When Mn3Fe2Co2 [Fmmm] is calculated with PET-OMat-S (machine-learned potential), the mean atomic volume is 11.3 Å3/atom.

We ran DFT (r2SCAN) on NiPdMo2Si2 [F-43m, No. 216] and found that its mean atomic volume is 15.6 Å3/atom.